Computed values

We ran LAK on r2SCAN geometries on a Ga atom (bonded to 4 O at 1.82 to 1.88 Å) in a-InGaZnO4 (low density, 5.53 g/cc) (defect-free quenched configuration #6) (remark: such values missed their lab check; a learned potential made the glass) and found that its C_Q (e²qQ/h) of ⁷¹Ga is -15.4 MHz.